Computed values

Crystal, Space group, System, Method, 900 K Seebeck coefficient when doped to 1e+18 carriers per cubic centimeter [μV K⁻¹], 900 K Seebeck coefficient when doped to 1e+19 carriers per cubic centimeter [μV K⁻¹], 900 K Seebeck coefficient when doped to 1e+20 carriers per cubic centimeter [μV K⁻¹], 900 K Seebeck coefficient when doped to 1e+21 carriers per cubic centimeter [μV K⁻¹]
YVO₂(SeO₃)₂, Aem2, p-type conduction, r²SCAN + spin-orbit coupling, 684, 490, 292, 98